| Formula | Method | Static relative permittivity |
|---|---|---|
| orthorhombic Li4SnS4 | r2SCAN meta-GGA | 10.4 |